Crystal  System  Theory  Br-Br internuclear distance [Å]
gaseous Br2⁻  doublet, anion of: bromine  ωB97X-D3(BJ)  2.833